First-principles data

Crystal  Symmetry  Theory  Computed band gap [eV]  expt.
Se  P3121, #152  PBE+D3(BJ)  0.44  band gap = 1.86 eV
Mg4SnSiO8  F-43m, #216  AM05  3.18  -
H2Sb2HfO6  P-3m1, #164  HSE06 hybrid DFT  4.68  -
Pt2CoNiSi4  Pm  AM05  0.00  -